low-density amorphous InGaZnO₄ (5.24 g/cm³), Zn atom (bonded to 4 O; to 5 O without the defect; 2.60 Å from the defect) at interstitial H (charge -1; as a hydroxyl; nearest metals In at 2.6 Å, Zn at 2.6 Å, Ga at 3.0 Å, Ga at 3.0 Å and Ga at 3.1 Å) by r2SCAN (remark: not checked against measurements; a learned potential made the glass; metals trap two of the electrons, and in HSE06 such forms are almost never as stable as charge +1; without the cell's charged background, about 0.2 eV higher per unit of positive charge; with the core hole its sign may differ) -> initial-state contribution to the Zn 1s binding energy shift from the average over Zn atoms in the defect-free film -0.16 eV, initial-state chemical shift of the Zn 1s XPS binding energy from the same atom's defect-free value 0.29 eV